{"compound": "HgLi₂SiO₄", "space_group": "I4̄2m, no. 121", "method": "r2SCAN meta-GGA", "remark": "without LO-TO splitting", "ω_max(Γ) [cm^-1]": 878}